Compound & Case & Theory & Remark & Result \\
\hline
bare amorphous Al2O3 & etch step HF(g) → F (on 1 Al) + H (on 1 O) (HF splitting its H-F bond, starting over Al and O), 1.11 nm² cell & ωB97M-V//r2SCAN+rVV10 & not checked against measurements; one patch of a glass that a learned potential made & adsorption energy before reaction (negative if bound) -0.92 eV; E(product) − E(separated reactants) -2.53 eV \\
clean Si(001)-(2×1) surface with rebonded SB step edges & reaction Si2H6(g) → Si2H5* + H* (dissociative adsorption) at two neighbouring rebonded atoms at a step's foot (bare Si and bare Si), 4.73 nm² surface cell & r2SCAN+rVV10 & not checked against measurements; other bonds change too; the steps were kept buckled, though a level form with spins is lower in some methods & adsorption energy before reaction (negative if bound) -0.71 eV \\